DFT results

compound, system, functional, Al-O internuclear distance for the bond formed in going from reactants to products [Å], Al-O Mayer bond order (bond formed by the reaction)
transition state of the gas-phase ligand exchange Rh(acac)(cod) + AlCl3 → Rh(cod)Cl + Al(acac)Cl2, "singlet path, step 2 of 2; acac: acetylacetonate, cod: 1,5-cyclooctadiene", ωB97X-D3(BJ), 1.85, 1.21